r2SCAN+rVV10 with HSE06 band edges gives a cubic ScPt$_{3}$(100) contact on rhombohedral CsGeI$_{3}$(11$\bar{2}$0) (remark: this method failed a lab check: a barrier's change between two metals on one substrate) an electron barrier height of 1.03 eV and a hole barrier height of 0.0355 eV.